Computed values

| Compound | Case | Theory | Remark | Result |
|---|---|---|---|---|
| glassy In₂O₃ | In atom (bonded to 5 O; 2.65 Å from the defect) at interstitial H (charge +1; as a hydroxyl; nearest metals In at 2.6 Å, In at 2.6 Å, In at 2.7 Å, In at 3.1 Å and In at 3.3 Å) | r2SCAN | such values missed their lab check, which had only other elements; a learned potential made the glass | ¹¹⁵In C_Q -339 MHz; ηQ 0.13 |
| underdense amorphous InGaZnO₄ of density 4.75 g/cm³ | In atom (bonded to 5 O; 3.54 Å from the defect) at interstitial H (charge -1; as H on metal; nearest metals Ga at 1.5 Å, In at 3.0 Å, Ga at 3.2 Å, Ga at 3.4 Å and Ga at 3.5 Å) | LAK on r²SCAN geometries | such values missed their lab check, which had only other elements; a learned potential made the glass; usually not the lowest form at this charge | ¹¹⁵In C_Q 116 MHz |
| amorphous 4:2:3 indium-gallium-zinc oxide | In atom (bonded to 6 O; 3.45 Å from the defect) at interstitial H (charge -1; as H on metal; nearest metals Zn at 1.6 Å, In at 1.9 Å, In at 2.4 Å, In at 3.1 Å and In at 3.2 Å) | HSE06 on r²SCAN geometries | such values missed their lab check, which had only other elements; a learned potential made the glass; usually not the lowest form at this charge; includes a lasting rearrangement of the glass | ¹¹⁵In C_Q -134 MHz |
| non-crystalline In-Zn oxide of metal composition In:Zn = 1:1 | In atom (bonded to 5 O and 1 H; to 6 O without the defect; 1.86 Å from the defect) at an O vacancy holding two H (charge 0; as two H on metals; the missing O was bonded to 3 In and 1 Zn; nearest metals Zn at 1.9 Å, In at 2.1 Å, In at 2.2 Å, In at 2.7 Å and Zn at 3.2 Å) | r2SCAN | such values missed their lab check, which had only other elements; a learned potential made the glass | ¹¹⁵In C_Q 210 MHz; ηQ 0.85 |